PBEsol with the coupling to phonons predicts that CuTlInGa3 (P4/nmm) has an electronic specific heat coefficient γ of 8.57 mJ/(mol K²).
DFT (r2SCAN) gives SrBiO2Cl (P4/mmm) a high-frequency dielectric constant of 4.36.
DFT (r2SCAN) predicts that Na13Sn3Te2 (I4/mmm) has a formation energy from the elements of -0.49 eV per atom.
PBEsol, quasi-harmonic to first order gives AcPd5P3 (Cmcm) a direction-averaged linear CTE at 300 K from PBEsol of 11.8 ppm/K, a linear thermal expansivity α averaged from 300 K to 1000 K using the PBEsol functional of 12.5 ppm/K, a mode-averaged Grüneisen parameter at 300 K calculated with the PBEsol functional of 2.26 and a PBEsol thermal pressure coefficient at 300 K of 5.25 MPa/K.